DFT results

TaV$_{2}$Mo$_{8}$ [C2/m, no. 12] by r2SCAN => Bader partial charge averaged over Ta sites 0.45 e, Bader partial charge averaged over V sites 0.67 e, Bader partial charge averaged over Mo sites -0.22 e
TbAuSn [P63mc] by r2SCAN => Bader partial charge averaged over Tb sites 1.60 e, Bader partial charge averaged over Au sites -1.33 e, Bader partial charge averaged over Sn sites -0.27 e
ordered UGa$_{1.5}$Al$_{0.5}$ [P6$_{3}$/mmc, no. 194] by r2SCAN => Bader partial charge averaged over U sites 0.89 e, Bader partial charge averaged over Ga sites -0.91 e, Bader partial charge averaged over Al sites 0.94 e
Ag$_{2}$CdP$_{2}$S$_{6}$ [C2/c, no. 15] by r2SCAN+rVV10 => Bader partial charge averaged over Ag sites 0.42 e, Bader partial charge averaged over Cd sites 1.02 e, Bader partial charge averaged over P sites 1.26 e, Bader partial charge averaged over S sites -0.73 e
SrRhBi2 [Immm] by r2SCAN+rVV10 => Bader partial charge averaged over Sr sites 1.38 e, Bader partial charge averaged over Rh sites -0.81 e, Bader partial charge averaged over Bi sites -0.28 e
ScPt$_{2}$Cu [I4/mmm, no. 139] by r2SCAN => Bader partial charge averaged over Sc sites 1.68 e, Bader partial charge averaged over Pt sites -0.91 e, Bader partial charge averaged over Cu sites 0.13 e
Cu$_{2}$MnSnTe$_{2}$Se$_{2}$ [C2, no. 5] by r2SCAN+rVV10 => Bader partial charge averaged over Cu sites 0.32 e, Bader partial charge averaged over Mn sites 1.02 e, Bader partial charge averaged over Sn sites 0.98 e, Bader partial charge averaged over Te sites -0.53 e, Bader partial charge averaged over Se sites -0.79 e
YCuSn [P63/mmc] by r2SCAN => Bader partial charge averaged over Y sites 1.67 e, Bader partial charge averaged over Cu sites -0.57 e, Bader partial charge averaged over Sn sites -1.11 e
NaSn2(PO4)3 [R-3c] by r2SCAN => Bader partial charge averaged over Na sites 0.91 e, Bader partial charge averaged over Sn sites 2.80 e, Bader partial charge averaged over P sites 3.92 e, Bader partial charge averaged over O sites -1.52 e
Sc$_{6}$Bi$_{5}$Te [C2/m, no. 12] by r2SCAN+rVV10 => Bader partial charge averaged over Sc sites 1.55 e, Bader partial charge averaged over Bi sites -1.58 e, Bader partial charge averaged over Te sites -1.41 e
Li$_{2}$CrTiO$_{4}$ [Pnma, no. 62] by r2SCAN+U => Bader partial charge averaged over Li sites 0.91 e, Bader partial charge averaged over Cr sites 1.79 e, Bader partial charge averaged over Ti sites 2.01 e, Bader partial charge averaged over O sites -1.40 e
TlAuCl$_{5}$ [P$\bar{1}$, no. 2] by r2SCAN+rVV10 => Bader partial charge averaged over Tl sites 1.08 e, Bader partial charge averaged over Au sites 0.87 e, Bader partial charge averaged over Cl sites -0.39 e
BaPd$_{4}$SnP$_{2}$ [P4/mmm, no. 123] by r2SCAN => Bader partial charge averaged over Ba sites 1.38 e, Bader partial charge averaged over Pd sites -0.28 e, Bader partial charge averaged over Sn sites 0.73 e, Bader partial charge averaged over P sites -0.50 e
Sr$_{11}$Ca [P4/mmm, no. 123] by r2SCAN => Bader partial charge averaged over Sr sites 0.12 e, Bader partial charge averaged over Ca sites -1.29 e
In$_{2}$(CN$_{2}$)$_{3}$ [R$\bar{3}$c, no. 167] by r2SCAN => Bader partial charge averaged over In sites 1.92 e, Bader partial charge averaged over C sites 1.83 e, Bader partial charge averaged over N sites -1.56 e
MgTiRhIn [P4mm] by r2SCAN => Bader partial charge averaged over Mg sites 1.54 e, Bader partial charge averaged over Ti sites 1.28 e, Bader partial charge averaged over Rh sites -1.92 e, Bader partial charge averaged over In sites -0.90 e
YSc$_{3}$Ga$_{2}$ [Pmc2$_{1}$, no. 26] by r2SCAN => Bader partial charge averaged over Y sites 1.45 e, Bader partial charge averaged over Sc sites 1.26 e, Bader partial charge averaged over Ga sites -2.61 e
V$_{2}$Cr$_{6}$Mn [C2/m, no. 12] by r2SCAN => Bader partial charge averaged over V sites 0.48 e, Bader partial charge averaged over Cr sites -0.09 e, Bader partial charge averaged over Mn sites -0.44 e
C14H16O4S [P-1] by r2SCAN+rVV10 => Bader partial charge averaged over C sites 0.27 e, Bader partial charge averaged over H sites 0.05 e, Bader partial charge averaged over O sites -1.17 e, Bader partial charge averaged over S sites 0.18 e
Pt$_{2}$PdIn [P2$_{1}$/m, no. 11] by r2SCAN => Bader partial charge averaged over Pt sites -0.39 e, Bader partial charge averaged over Pd sites -0.18 e, Bader partial charge averaged over In sites 0.96 e
TaMn$_{3}$ [R$\bar{3}$m, no. 166] by r2SCAN => Bader partial charge averaged over Ta sites 0.77 e, Bader partial charge averaged over Mn sites -0.26 e
columbite cobalt(II) niobate by r2SCAN+U => Bader partial charge averaged over Co sites 1.49 e, Bader partial charge averaged over Nb sites 2.85 e, Bader partial charge averaged over O sites -1.20 e
Zr$_{2}$InGa$_{2}$ [P4/mbm, no. 127] by r2SCAN => Bader partial charge averaged over Zr sites 1.32 e, Bader partial charge averaged over In sites -0.35 e, Bader partial charge averaged over Ga sites -1.15 e
ordered Mg$_{0.5}$Zn$_{0.5}$Cu [P4/mmm, no. 123] by r2SCAN => Bader partial charge averaged over Mg sites 1.56 e, Bader partial charge averaged over Cu sites -0.82 e, Bader partial charge averaged over Zn sites 0.07 e